Simulation summary

formula  symmetry  system  functional  result
SnGe2Si3N8  No. 6  -1% uniaxial strain along [001]  PBE  distance from germanium to the furthest atom in its first coordination sphere 1.886 Å; average lateral strain 0.273 %
Ge5Si2C  No. 156  -  LDA  a-axis lattice constant 3.755 Å; unit cell dimension c 12.36 Å; D_calc 4.746 g cm⁻³; mean nearest-neighbor separation 2.216 Å; minimum distance from Ge to its nearest neighbors 2.242 Å; distance from germanium to the furthest atom in its first coordination sphere 2.442 Å
NaRbH2O2  No. 6  -  PBE  a-axis lattice constant 4.296 Å; unit cell dimension b 4.130 Å; unit cell dimension c 6.149 Å; D_calc 2.276 g cm⁻³; mean nearest-neighbor separation 1.505 Å; lattice parameter β (conventional cell) 107.7 °
W2NbC2N  No. 156  -  PET-OMat-S (machine-learned potential)  elastic tensor component C44 221.6 GPa